Calculated properties

formula; space group; case; functional; remark; result
AlH(CH3)Cl adsorbed on Al-terminated Ni2Al3(10-11); -; -; optB88-vdW//rev-vdW-DF2; the same calculation in rev-vdW-DF2 missed its lab check; "adsorption energy (negative values indicate binding) -2.35 eV; formation energy taking Al(s), CH4(g), HCl(g) and H2(g) as the reference states -2.59 eV"
fluorinated rutile GeO2(110), with 5.6 terminal F and 5.6 bridging F per nm²; -; recoil ejection of F from the surface, topmost F, bonded to 1 surface Ge atom, initial velocity along the outward normal, 1.07 nm² supercell, T = 0 K; RPBE on r²SCAN geometries; not checked against measurements; ΔE for removal of neutral F to infinity (all atoms frozen) 4.39 eV
Si2N2O; Cmc21; Al on Si's site next to O on N's site, charge +1, spin 1/2, about C1 symmetry, nucleus: Si with 1 O at 1.61 Å and 3 N at 1.70 to 1.78 Å, 1.78 Å from the atom with the most spin; hybrid DFT (HSE06); the isotropic part lacks core polarization; "smallest-magnitude principal value of the ²⁹Si hyperfine tensor 24.0 MHz; ²⁹Si A-tensor principal component of second-largest magnitude 24.1 MHz; ²⁹Si principal hyperfine coupling constant of largest magnitude 24.9 MHz"
dissociation of adsorbed NH3 to adsorbed NH2 and H on Mo(321) with 1.8 preadsorbed acetylacetonate ligands per nm²; -; 1.67 nm² cell, acac: acetylacetonate; harmonic transition-state theory on RPBE//rev-vdW-DF2; the layer has a lower arrangement that the search missed; "log10 of the forward rate constant in s⁻¹ at 200 °C 4.3; log10 of the forward rate constant in s⁻¹ at 300 °C 5.7; log10 of the forward rate constant in s⁻¹ at 400 °C 6.6; log10(k_rev/s⁻¹) at 300 °C, per site at unit coverages -0.9"
single Cu adatom on the Ta_0.75Si_0.25 top layer of Ta(110); -; -; RPBE; "not checked against measurements; probably depends on the cell's size; the added element's arrangement is assumed"; activation energy for adatom exchange with a surface atom 0.518 eV
non-crystalline In-Ga oxide of metal composition In:Ga = 1:1; -; O atom (bonded to 1 In and 2 Ga at 1.83 to 2.31 Å), sample 8, generated by quenching, no defect introduced; DFT (r2SCAN); "such values missed their lab check; a learned potential made the glass"; "¹⁷O C_Q 4.05 MHz; quadrupolar asymmetry parameter η_Q 0.39"
non-crystalline In-Zn oxide of metal composition In:Zn = 5:1; -; In atom (bonded to 5 O at 2.07 to 2.28 Å) (the higher in coupling of 2 such), sample 6, generated by quenching, no defect introduced; HSE06 on r²SCAN geometries; "such values missed their lab check, which had only other elements; a learned potential made the glass"; indium-115 quadrupolar coupling C_Q -132 MHz
non-crystalline Ga-Zn oxide of metal composition Ga:Zn = 1:1; -; O atom (neighbours Ga at 1.84 Å (which has 4 O), Zn at 1.92 Å (4 O), Zn at 2.01 Å (4 O)), quenched structure 6, no defects, broadening of 1 eV, energy axis shifted so the ZnO peak matches experiment; r²SCAN with half a core hole; "such values missed their lab check; a learned potential made the glass"; "O K-edge absorption onset at a cross section of 0.25 Mb 532.02 eV; centroid energy of the O K-edge absorption spectrum between 528 and 548 eV 538.89 eV; photon energy of the 1st of 2 absorption maxima at the oxygen K edge 534.1 eV; position of the 2nd of 2 oxygen K-edge absorption peaks 537.6 eV"
InGaZnO4 quenched into the amorphous state at 3 K ps⁻¹; -; "O atom (bonded to 2 In and 1 Zn; 3.59 Å from the defect) at an O vacancy with one H 2.2 Å away (charge -1; as H on metal; the missing O was bonded to 1 In, 1 Ga and 2 Zn; the metals nearest to the vacant site are Ga at 1.7 Å, Zn at 1.8 Å, Zn at 2.3 Å, In at 2.4 Å and Zn at 2.9 Å)"; DFT (r2SCAN); "such values missed their lab check; a learned potential made the glass; metals trap two of the electrons, and in HSE06 such forms are almost never as stable as charge +1"; "¹⁷O C_Q 3.96 MHz; quadrupolar asymmetry parameter η_Q 0.83"
amorphous In-Ga-Zn oxide (In:Ga:Zn = 1:2:1); -; "In atom (bonded to 6 O; 3.51 Å from the defect) at interstitial H (charge +1; as a hydroxyl; nearest metals Ga at 2.4 Å, Zn at 2.6 Å, Ga at 2.7 Å, Ga at 3.3 Å and In at 3.4 Å)"; DFT (r2SCAN); "such values missed their lab check, which had only other elements; a learned potential made the glass"; "indium-115 quadrupolar coupling C_Q 207 MHz; quadrupolar asymmetry parameter η_Q 0.20"
pre-reaction complex of the gas-phase protolysis Rh(CH3O)2F4 + CH3OH → Rh(CH3O)3F3 + HF; -; multiplicity = 4; ωB97M-V//ωB97X-D3(BJ); not checked against measurements; enthalpy relative to the separated reactants at 298 K -58.2 kJ mol⁻¹
α-cristobalite SiO2(101) surface with 4.9 single silanols/nm²; -; etch step (*O)3Si(NH2) + HCl(g) → (*O)3SiCl + NH3(g) (HCl replacing NH2), 1.63 nm² surface cell; rev-vdW-DF2//r²SCAN+rVV10; "r2SCAN+rVV10 missed its lab check on barriers; a higher saddle may lie on the way; the saddle covers only a later part of the step"; activation barrier relative to the adsorbed reactants 0.77 eV